Compound, Space group, System, Theory, Result
InAl2C(10-10) slab, P6_3/mmc, d_slab = 5.4 Å, GGA-PBEsol, surface energy γ 1.06 J/m^2
B2 IrAl, Pm-3m, "Sc substituting for Ir, 1 in 16", PET-OMat-S (machine-learned potential), substitutional energy 1.88 eV